Simulation summary

Formula  Space group  Case  Theory  Result
tetragonal intermetallic Ti3RhZn2  P4mm, No. 99  C_i (q = 0), pure-element reservoirs, 24-atom supercell  DFT (r2SCAN)  formation energy E_f -0.2 eV
trigonal barium platinum antimonide (Ba6PtSb2)  P31m, No. 157  -  DFT (r2SCAN)  unit cell dimension a 9.149 angstrom; c-axis length 4.959 angstrom